Simulation summary

Crystal  Space group  Case  Theory  Result
VP₂  P6/mmm  -  vdW-DF-cx  DOS near E_F (about ±0.2 eV) 0.898 states/eV per atom
Ti2CoCu  Pm  -  TPSS  DOS near E_F (about ±0.2 eV) 0.931 states/eV per atom; average electron speed at the Fermi level 2.347 10⁵ m/s
Al2B2N3P  Pmm2  -  DFT (r2SCAN)  DOS near E_F (about ±0.2 eV) 0.148 states/eV per atom
MnCoPdNi  Pmm2  (100)-plane biaxial strain: +2.25%  DFT (PBEsol)  DOS near E_F (about ±0.2 eV) 0.801 states/eV per atom; average electron speed at the Fermi level 2.909 10⁵ m/s; spin polarization near E_F -43.33 %; largest local magnetic moment (spin contribution) 3.306 μ_B; energy relative to the unstrained structure 14.27 meV atom⁻¹; average in-plane normal stress (+ tensile, − compressive) 8.040 GPa
Ni₃Sn₄  C2/m  -  DFT (PBE)  DOS near E_F (about ±0.2 eV) 0.405 states/eV per atom
NbMoN₂  P3̄m1  -3% uniaxial deformation along [0001], cell otherwise fixed  DFT-LDA  DOS near E_F (about ±0.2 eV) 0.359 states/eV per atom; energy relative to the unstrained structure 25.95 meV atom⁻¹; σ (uniaxial, tension positive) -27.98 GPa
Ga2NP  P3m1  at 2.5 GPa  DFT (PBE)  DOS near E_F (about ±0.2 eV) 0.078 states/eV per atom
Cu₃Ga  Pmmm  -  DFT (PBEsol)  DOS near E_F (about ±0.2 eV) 0.300 states/eV per atom; average electron speed at the Fermi level 9.930 10⁵ m/s